Q: What does r2SCAN+rVV10 give for intermetallic CoGa<sub>3</sub> in P4<sub>2</sub>/mnm?
A: The crystal density is 7.36 g cm⁻³, the formation energy ΔE<sub>cp</sub> relative to the most competing phases is -30 meV per atom, the crystal binding energy relative to isolated atoms is 3.72 eV per atom and the total DOS at the Fermi energy is 0.20 per eV per atom.

Task: estimate the r2SCAN+rVV10 result for GeSe in P213.
Answer: weighted surface energy of the Wulff shape 0.26 J/m2, particle flatness (Wulff model) 1, particle elongation (Gibbs–Wulff construction) 1 and formation energy at a particle size of 5 nm -0.122 eV per atom

Task: estimate the HSE06, on the structure from r2SCAN+U, of the electrons alone, at long wavelengths result for MgNiScTaO<sub>6</sub> in R3.
Answer: n 2.026 and birefringence 0.002

Q: What does r²SCAN give for Al3GeSe2 in P3m1?
A: The crystal density is 3.46 g cm⁻³, the formation energy ΔE<sub>cp</sub> relative to the most competing phases is 126 meV per atom, the crystal binding energy relative to isolated atoms is 3.76 eV per atom and the total DOS at the Fermi energy is 0.18 per eV per atom.

Task: estimate the r²SCAN result for the chromium carbide Cr<sub>7</sub>C<sub>5</sub> in C2/m.
Answer: B<sub>0</sub> 164 GPa

Q: What does r²SCAN give for the strontium bismuth aluminum oxide Sr<sub>2</sub>BiAlO<sub>6</sub> in Fm-3m?
A: The formation energy is -2.47 eV per atom.

Task: estimate the r²SCAN result for the (010) surface of LiMg5Ti12O30 in Amm2.
Answer: VBM depth below vacuum 6.61 eV

Q: What does r²SCAN give for CaSi<sub>2</sub>S<sub>5</sub> in C2/m?
A: The formation energy is -1.15 eV per atom.

Q: What does r2SCAN+U give for NiHf(BO<sub>3</sub>)<sub>2</sub> in C2/c?
A: The B<sub>0</sub> is 196 GPa.

Q: What does r2SCAN+U+rVV10 give for NaNi2ScO6 in C2/m?
A: The crystal density is 3.88 g cm⁻³ and the formation energy ΔE<sub>cp</sub> relative to the most competing phases is 127 meV per atom.

Task: estimate the an optimally tuned hybrid (PBE-based, with a spin-orbit correction) result for In2SiO5 in Pnnm.
Answer: min. direct gap minus E<sub>g</sub> (optimally tuned hybrid DFT) 0.15 eV

Q: What does r2SCAN+rVV10 give for a (100)-oriented surface of neodymium gallium chloride NdGaCl<sub>4</sub> in I4<sub>1</sub>/amd?
A: The surface energy per unit area is 0.25 J/m2.